First-principles data

DFT (PBEsol) predicts that a sheet of VNi3Te8 (remark: not the ground state) has a lattice parameter a of 3.630 Å, a b-axis lattice constant of 12.38 Å, a mean distance to the closest neighbouring atom of 2.546 Å, a z_max − z_min of the atomic positions of 3.339 Å, a shortest center-to-vertex distance in the Ni coordination polyhedron of 2.511 Å and a first-shell Ni bond distance (max.) of 2.573 Å. DFT (PBE) gives GaAlSb2 (Cm) a cell volume per atom of 30.1 Å³ per atom. PET-MAD-S 1.6 (machine-learned potential) predicts that rutile SnO2 (P42/mnm) (+2.4% biaxial strain in the (110) plane, other dimensions held) has an E(ε) − E(0) of 22.34 meV/atom and a ⟨σ_∥⟩ (tension positive) of 11.71 GPa. MACE-MPA-0 (machine-learned potential) gives the cadmium tin magnesium oxide CdSnMg₂O₄ (Imm2) a formation enthalpy of -1.78 eV atom⁻¹. DFT (PBEsol) predicts that Ti₅SiC₆ (P31m) has a calculated energy band gap of 0.00 eV. HSE06 hybrid DFT predicts that InVO₄ (indium vanadate) (I4₁/a) (fixed YVO₄ cell) has a calculated E_g (direct) of 3.172 eV. DFT (PBEsol) gives LaBiAl2O6 (I-42m) (+1.5% uniaxial strain along [100]) (remark: doubtful) a harmonic mean of the directional hole effective masses of 1.337 m_e. PET-OMAD-S (machine-learned potential) gives Ga3AlO6 (R3) (-1.5% biaxial strain in the (0001) plane) an E(ε) − E(0) of 6.388 meV/atom and a ⟨σ_∥⟩ (tension positive) of -7.242 GPa.